At the r2SCAN+rVV10 level, the point defect Mo_Cr in AuPd2Cr (P4/mmm, tetragonal) (1 in 8) shows an average DOS within approximately ±0.4 eV of the Fermi level of 0.743 states/eV per atom, a spin polarization near E_F of 66.01 %, a cell spin magnetic moment of 26.82 Bohr magnetons and a max. atomic spin moment m_s of 3.728 Bohr magnetons.

According to HISS, SnNbK2O6 (Fm-3m, cubic) has an average DOS within approximately ±0.4 eV of the Fermi level of 0.397 states/eV per atom.